We ran HSE06-D3(BJ)//r²SCAN+rVV10 on the etch step (*O)2Si(OH)2 + H2O(g) → (*O)Si(OH)3 + *OH (H2O breaking the Si-O back bond, with a neighbouring group of the surface as the proton's relay; once the site has reacted with 1 H2O) on amorphous SiO2 surface bearing 1.4 free OH groups per square nanometer (at the Si atom initially coordinated to four O atoms at 1.61, 1.63, 1.63 and 1.64 Å, breaking the 1.63 Å bond, 1.45 nm² supercell) (remark: r2SCAN+rVV10 missed its lab check on barriers; a higher saddle may lie on the way; one patch of a glass that a learned potential made; one site of one small amorphous model; other bonds change too; the saddle covers only a later part of the step; the saddle covers only part of the step; the surface is metastable, as it has a lower form) and found that its reverse energy barrier ΔE‡ relative to an intermediate is 1.15 eV.